Compound & Case & Method & Remark & min. Co-Si bond distance [Å] & Co-Si bond length (max) [Å] & Substrate–adsorbate bond distance d(Co–Zn) [Å] \\
\hline
bare CoSi2(111), ending in a Si-Co-Si trilayer & surface Co atom (bonded to 7 Si, and to Zn of the adsorbate; 0.6 Å below the adsorbate-free surface's top heavy atom) beside reacted ZnMe2 (split into CH3Zn (on Co) and CH3 (on Si)), coverage 0.91 per nm² & r2SCAN+rVV10 & other products may be lower & 2.26 & 2.34 & 2.36 \\